DFT results

[HSE06] HfZrO4 (space group No. 7), Ti dopant on a Hf site neighboring a La dopant on a Zr site, polar orthorhombic phase, Hf and Zr in alternate (001) planes, charge -2, spin 1/2, about C1 symmetry, nucleus: O with 1 Ti at 2.10 Å, 2 Zr at 2.13 to 2.26 Å and 1 Hf at 2.21 Å, 2.1 Å from the atom with the most spin: Fermi contact hyperfine coupling a_iso of ¹⁷O = 2.74 MHz, ¹⁷O dipolar hyperfine coupling T (A∥ = a_iso + 2T) = -1.63 MHz, oxygen-17 quadrupole coupling constant (QCC) = -1.29 MHz, asymmetry of the EFG tensor = 0.38, spin density integrated over the atom's Voronoi cell = 0.013 electrons
[PBEsol on HSE06 geometries] monoclinic HfO2, native O interstitial neighboring a Sn dopant on a Hf site, charge -1, spin 1/2, about C1 symmetry, nucleus: O with 1 O at 2.04 Å and 3 Hf at 2.08 to 2.20 Å, 2.04 Å from the atom with the most spin (remark: this charge is never the stable one): Fermi contact hyperfine coupling a_iso of ¹⁷O = -35.2 MHz, ¹⁷O dipolar hyperfine coupling T (A∥ = a_iso + 2T) = -60.3 MHz, oxygen-17 quadrupole coupling constant (QCC) = -3.83 MHz, spin density integrated over the atom's Voronoi cell = 0.372 electrons
[HSE06] α-Al2O3, Sc dopant on an Al site, charge +1, spin 1/2, about C1 symmetry, nucleus: O with 3 Al at 1.85 to 1.95 Å and 1 Sc at 2.04 Å, 2.49 Å from the atom with the most spin: Fermi contact hyperfine coupling a_iso of ¹⁷O = -7.48 MHz, ¹⁷O dipolar hyperfine coupling T (A∥ = a_iso + 2T) = -9.26 MHz, oxygen-17 quadrupole coupling constant (QCC) = 1.91 MHz, asymmetry of the EFG tensor = 0.81, spin density integrated over the atom's Voronoi cell = 0.051 electrons, net s-electron spin within the atom's projector augmented-wave sphere = 0.001 electrons
[DD-PBE0 on HSE06 geometries] tetragonal rutile SnO2, Zn dopant on a Sn site neighboring a N dopant on an O site, charge -2, spin 1/2, about C2v symmetry, nucleus: O with 3 Sn at 2.06 to 2.09 Å, 2.96 Å from the atom with the most spin, mean of 4 alike: Fermi contact hyperfine coupling a_iso of ¹⁷O = -3.03 MHz, ¹⁷O dipolar hyperfine coupling T (A∥ = a_iso + 2T) = -2.13 MHz, oxygen-17 quadrupole coupling constant (QCC) = 6.49 MHz, spin density integrated over the atom's Voronoi cell = 0.011 electrons
[DD-PBE0 on HSE06 geometries] zircon-type HfSiO4, vacant O site neighboring a La dopant on a Hf site, charge +2, spin 1/2, about C1 symmetry, nucleus: O with 1 Si at 1.65 Å and 2 Hf at 2.16 to 2.28 Å, 2.28 Å from the atom with the most spin (remark: the defect's images may have set the spin's place): Fermi contact hyperfine coupling a_iso of ¹⁷O = -50.7 MHz, ¹⁷O dipolar hyperfine coupling T (A∥ = a_iso + 2T) = -50.4 MHz, oxygen-17 quadrupole coupling constant (QCC) = 3.73 MHz, spin density integrated over the atom's Voronoi cell = 0.298 electrons
[r²SCAN on HSE06 geometries] monoclinic ZrO2 (space group P21/c), Nb on Zr's site next to a vacancy of O, charge +2, spin 1/2, on the O site with 3 Zr at a mean 2.09 Å, about C1 symmetry, nucleus: O with 3 Zr at 2.07 to 2.11 Å, 3.64 Å from the atom with the most spin (remark: in a test radical the isotropic part was over 25% off the all-electron value): Fermi contact hyperfine coupling a_iso of ¹⁷O = -6.00 MHz, ¹⁷O dipolar hyperfine coupling T (A∥ = a_iso + 2T) = -1.61 MHz
[r²SCAN on HSE06 geometries] MgO, Ti dopant on a Mg site neighboring a Li dopant on a Mg site, charge 0, spin 1/2, about Cs symmetry, nucleus: O with 1 Ti at 2.05 Å, 4 Mg at 2.06 to 2.11 Å and 1 Li at 2.21 Å, 2.05 Å from the atom with the most spin (remark: in a test radical the isotropic part was over 25% off the all-electron value): Fermi contact hyperfine coupling a_iso of ¹⁷O = -2.44 MHz, ¹⁷O dipolar hyperfine coupling T (A∥ = a_iso + 2T) = -4.72 MHz
[DD-PBE0 on HSE06 geometries] beta-Ga2O3 (space group C2/m), Al on Ga's site next to Fe on Ga's site, charge 0, spin 5/2, on the Ga site with 6 O at a mean 2.00 Å and the Ga site with 6 O at a mean 2.00 Å, about C1 symmetry, nucleus: O with 2 Ga at 1.87 to 2.01 Å, 1 Al at 2.00 Å and 1 Fe at 2.13 Å, 2.13 Å from the atom with the most spin: Fermi contact hyperfine coupling a_iso of ¹⁷O = -9.18 MHz, ¹⁷O dipolar hyperfine coupling T (A∥ = a_iso + 2T) = -2.64 MHz, oxygen-17 quadrupole coupling constant (QCC) = -2.68 MHz, spin density integrated over the atom's Voronoi cell = 0.071 electrons